formula, case, functional, remark, result
"MeSO3H adsorbed on amorphous Si2N2O with 1.7 NH2, 3.4 OH and 3.4 NH per nm²", "not dissociated, surface concentration 0.85E14 cm-2", r2SCAN+rVV10, "one small patch, and a learned potential made the glass; the surface is metastable, as it has a lower form; at best metastable, as a reacted form is lower in r2SCAN+rVV10", surface deformation energy 0.18 eV; adsorbate contribution to the deformation energy 0.15 eV; interaction energy of the strained adsorbate and surface in the distortion/interaction analysis -1.48 eV; nonlocal vdW term of the adsorption energy -0.24 eV
"SiH4 adsorbed on hydroxylated monoclinic HfO2(001), with 7.6 bridging OH per nm²", "coverage 0.95 per nm², intact", r2SCAN+rVV10, -, surface deformation energy 0.01 eV; adsorbate contribution to the deformation energy 0.01 eV; interaction energy of the strained adsorbate and surface in the distortion/interaction analysis -0.36 eV; nonlocal vdW term of the adsorption energy -0.18 eV; ΔZPE_ads 0.04 eV; highest harmonic wavenumber of the adsorbate 2263 cm-1
pyrrole adsorbed on bare Cu(111), "not dissociated, surface concentration 1.14E14 cm-2", r2SCAN+rVV10, -, surface deformation energy 0.05 eV; adsorbate contribution to the deformation energy 0.04 eV; interaction energy of the strained adsorbate and surface in the distortion/interaction analysis -0.98 eV; nonlocal vdW term of the adsorption energy -0.44 eV
"MoO2Cl2/Si(100) adsorption system, bare p(2×2) substrate with buckled dimers", "not dissociated, surface concentration 0.85E14 cm-2", r2SCAN+rVV10, "at best metastable, as a reacted form is lower in r2SCAN+rVV10", surface deformation energy 1.31 eV; adsorbate contribution to the deformation energy 2.73 eV; interaction energy of the strained adsorbate and surface in the distortion/interaction analysis -7.12 eV; nonlocal vdW term of the adsorption energy -0.37 eV; ΔZPE_ads 0.01 eV; highest harmonic wavenumber of the adsorbate 794 cm-1
CO/α-MoO3(010) (clean surface), "not dissociated, surface concentration 0.77E14 cm-2", r2SCAN+rVV10, "electrons probably enter the slab's conduction band, so it's sensitive to the cell and method; at best metastable, as a reacted form is lower in r2SCAN+rVV10; a bond of the surface opens", surface deformation energy 4.70 eV; adsorbate contribution to the deformation energy 0.01 eV; interaction energy of the strained adsorbate and surface in the distortion/interaction analysis -4.94 eV; nonlocal vdW term of the adsorption energy -0.10 eV; ΔZPE_ads 0.14 eV; highest harmonic wavenumber of the adsorbate 2405 cm-1
Ru(EtCp)2 adsorbed on bare rutile TiO2(110), "not dissociated, surface concentration 0.87E14 cm-2", r2SCAN+rVV10, -, surface deformation energy 0.13 eV; adsorbate contribution to the deformation energy 0.10 eV; interaction energy of the strained adsorbate and surface in the distortion/interaction analysis -1.41 eV; nonlocal vdW term of the adsorption energy -0.76 eV
ZrCl4 adsorbate on the (101) surface of α-cristobalite SiO2 with a single silanol coverage of 4.9 per nm², "not dissociated, surface concentration 0.61E14 cm-2", r2SCAN+rVV10, -, surface deformation energy 0.53 eV; adsorbate contribution to the deformation energy 1.00 eV; interaction energy of the strained adsorbate and surface in the distortion/interaction analysis -2.60 eV; nonlocal vdW term of the adsorption energy -0.38 eV; ΔZPE_ads 0.03 eV; highest harmonic wavenumber of the adsorbate 398 cm-1
"atomic F adsorbed on Mo(110), with half a layer of O in threefold hollows (2×1)", 0.89 adsorbates per nm², r2SCAN+rVV10, -, surface deformation energy 0.12 eV; interaction energy of the strained adsorbate and surface in the distortion/interaction analysis -5.02 eV; nonlocal vdW term of the adsorption energy -0.11 eV; ΔZPE_ads 0.05 eV; highest harmonic wavenumber of the adsorbate 435 cm-1